Simulation summary

Task: estimate the HSE result for a defect pair of titanium substituting for hafnium and aluminum substituting for zirconium (TiHf–AlZr) in ordered Hf₀.₅Zr₀.₅O₂ (space group No. 7) (polar orthorhombic phase, Hf and Zr in alternate (001) planes, charge -2, spin 1/2, about C1 symmetry, nucleus: O with 1 Ti at 2.03 Å, 1 Zr at 2.06 Å and 1 Hf at 2.11 Å, 2.03 Å from the atom with the most spin).
Answer: net p spin on the atom (in its PAW sphere) -0.003 electrons